Calculated properties

r2SCAN molecular dynamics gives a recoiling Al atom in Al2O3 (corundum structure, bonded to 6 O, 190-atom cell at 0 K, kicked about 3° off [11-20], 29° from pointing at a bonded neighbour, on a line that passes 0.2 Å from the Al atom 4.8 Å ahead) (remark: this method missed its lab check in oxides; from the kinematics of one head-on collision with a free atom) a threshold Xe ion energy for any lasting displacement damage of 72.5 eV and a minimum incident electron energy to transfer the threshold displacement energy (any surviving defect) of 370 keV.

r2SCAN molecular dynamics predicts that a PKA on the O sublattice of HfO2 (hafnium oxide) (monoclinic baddeleyite structure, axes a < b < c, β = 99°, bonded to 4 Hf, 192-atom cell at 0 K, kicked along [1 0.07 0.37], 61° from pointing at a bonded neighbour, on a line that passes 0.9 Å from the O atom 2.8 Å ahead) (remark: this method missed its lab check in oxides; from the kinematics of one head-on collision with a free atom) has a threshold Xe ion energy for any lasting displacement damage of 67.1 eV and a minimum incident electron energy to transfer the threshold displacement energy (any surviving defect) of 163 keV.

r2SCAN molecular dynamics predicts that a PKA on the As sublattice of GaAs (gallium arsenide) (F-43m, no. 216) (bonded to 4 Ga, 144-atom cell at 0 K, kicked about 3° off [110], 33° from pointing at a bonded neighbour, on a line that passes 0.2 Å from the As atom 4.0 Å ahead) (remark: not checked against measurements; from the kinematics of one head-on collision with a free atom) has a threshold Xe ion energy for any lasting displacement damage of 28.1 eV and a minimum incident electron energy to transfer the threshold displacement energy (any surviving defect) of 570 keV.

r2SCAN molecular dynamics predicts that a PKA on the Si sublattice of ordered Si0.5Ge0.5 (F-43m, no. 216) (bonded to 4 Ge, 144-atom cell at 0 K, kicked along [0.27 -0.77 1], 48° from pointing at a bonded neighbour, on a line that passes 1.0 Å from the Si atom 3.8 Å ahead) (remark: not checked against measurements; from the kinematics of one head-on collision with a free atom) has a threshold Xe ion energy for any lasting displacement damage of 19.6 eV and a minimum incident electron energy to transfer the threshold displacement energy (any surviving defect) of 129 keV.

r2SCAN molecular dynamics predicts that a PKA on the Si sublattice of Si (silicon) (Fd-3m, no. 227) (bonded to 4 Si, 144-atom cell at 0 K, kicked about 3° off [311], 32° from pointing at a bonded neighbour, on a line that passes 1.2 Å from the Si atom 2.0 Å ahead) (remark: not checked against measurements; the damage lies in a narrow window, as a stronger kick left none; may be too low, as the damage wasn't relaxed; from the kinematics of one head-on collision with a free atom) has a threshold Xe ion energy for any lasting displacement damage of 19.6 eV and a minimum incident electron energy to transfer the threshold displacement energy (any surviving defect) of 129 keV.

r2SCAN molecular dynamics gives a recoiling Si atom in Si3N4 (β-Si3N4 structure, bonded to 4 N, 182-atom cell at 0 K, kicked about 3° off [10-10], 51° from pointing at a bonded neighbour, on a line that passes 1.1 Å from the Si atom 2.8 Å ahead) (remark: not checked against measurements; from the kinematics of one head-on collision with a free atom) a threshold Xe ion energy for any lasting displacement damage of 58.9 eV and a minimum incident electron energy to transfer the threshold displacement energy (any surviving defect) of 331 keV.

r2SCAN molecular dynamics gives a PKA on the C sublattice of SiC (silicon carbide) (P6_3mc, no. 186) (4H polytype, on one of the polytype's inequivalent sites, bonded to 4 Si, 192-atom cell at 0 K, kicked about 3° off the line of one of its bonds, towards that neighbour, 3° from pointing at a bonded neighbour, 68° from the c axis, on a line that passes 0.1 Å from the Si atom 1.9 Å ahead) (remark: not checked against measurements; from the kinematics of one head-on collision with a free atom) a threshold Xe ion energy for any lasting displacement damage of 133 eV and a minimum incident electron energy to transfer the threshold displacement energy (any surviving defect) of 189 keV.

r2SCAN molecular dynamics gives a PKA on the Mg sublattice of MgO (magnesium oxide) (Fm-3m, no. 225) (bonded to 6 O, 184-atom cell at 0 K, kicked about 3° off [111], 52° from pointing at a bonded neighbour, on a line that passes 0.2 Å from the O atom 3.6 Å ahead) (remark: this method missed its lab check in oxides; from the kinematics of one head-on collision with a free atom) a threshold Xe ion energy for any lasting displacement damage of 122 eV and a minimum incident electron energy to transfer the threshold displacement energy (any surviving defect) of 485 keV.

r2SCAN molecular dynamics predicts that a PKA on the Al sublattice of AlN (aluminum nitride) (P6_3mc, no. 186) (wurtzite structure, bonded to 4 N, 192-atom cell at 0 K, kicked along [0.91 -0.22 -0.69 -1], 48° from pointing at a bonded neighbour, on a line that passes 0.9 Å from the N atom 4.3 Å ahead) (remark: not checked against measurements; from the kinematics of one head-on collision with a free atom) has a threshold Xe ion energy for any lasting displacement damage of 72.5 eV and a minimum incident electron energy to transfer the threshold displacement energy (any surviving defect) of 370 keV.

r2SCAN molecular dynamics gives a PKA on the Ga sublattice of GaN (gallium nitride) (P6_3mc, no. 186) (wurtzite structure, bonded to 4 N, 192-atom cell at 0 K, kicked about 3° off the line of one of its bonds, away from that neighbour, 67° from pointing at a bonded neighbour, 72° from the c axis, on a line that passes 1.3 Å from the Ga atom 4.3 Å ahead) (remark: not checked against measurements; from the kinematics of one head-on collision with a free atom) a threshold Xe ion energy for any lasting displacement damage of 26.2 eV and a minimum incident electron energy to transfer the threshold displacement energy (any surviving defect) of 504 keV.